DFT results

## single Ni adatom on Cu(111) with both in-plane lattice constants reduced by 1.5%
r2SCAN+rVV10 results
remark: functionals disagree on its spin
distance to the nearest Cu atom (at its lowest site): 2.34 Å
height above the clean surface's outermost atom (at its lowest site): 1.81 Å
Bader charge (at its lowest site): 0.12 e
magnitude of its Hirshfeld spin moment (at its lowest site): 1.06 μB
energy in the hcp hollow less that in the fcc hollow: 0.013 eV

## a single Cu adatom on two layers of pseudomorphic Cu on Pt(111)
PBEsol results
remark: the added element's arrangement is assumed
distance to the nearest Cu atom (at the easiest hop's saddle): 2.31 Å
height above the clean surface's outermost atom (at the easiest hop's saddle): 1.56 Å
Bader charge (at the easiest hop's saddle): -0.05 e
magnitude of its Hirshfeld spin moment (at the easiest hop's saddle): 0.00 μB